First-principles data

| Compound | Symmetry | Case | Method | Result |
|---|---|---|---|---|
| Pb3SSe2 | C2/m | +1.2% biaxial strain in the (001) plane | r²SCAN+rVV10 | E(ε) − E(0) 1.939 meV per atom; mean in-plane stress σ_∥ (positive = tensile) 0.906 GPa |
| SiC | R-3m | -1.6% uniaxial strain along [11-20] | MEAM (force field) | E(ε) − E(0) 3.087 meV per atom; σ (uniaxial, tension positive) -6.374 GPa |
| monoclinic Ni2Co2SiGe3 | Pm | -3% [010] uniaxial strain | MACE-MPA-0 (machine-learned potential) | E(ε) − E(0) 1.978 meV per atom; σ (uniaxial, tension positive) -1.637 GPa |
| In4S3Te3 | C2/m | +2% biaxial strain in the (100) plane | rVV10 | E(ε) − E(0) 4.671 meV per atom; mean in-plane stress σ_∥ (positive = tensile) 1.255 GPa |